{"formula": "a-HfSiO4", "case": "reaction Si-O + H2S → Si-SH + H-O of one molecule with one Si-O bond, local environment of one typical 1.66 Å bond: 4 O around the attacked Si, 1 Si and 2 Hf around the leaving O, whose remaining bonds make 100° and 101° with that bond", "xc": "r2SCAN+rVV10", "remark": "not checked against measurements; a learned potential made the glass; the search is unsure in glasses with a metal", "insertion energy of the intact molecule from the gas phase to a site beside the bond in the empty glass [eV]": 0.04}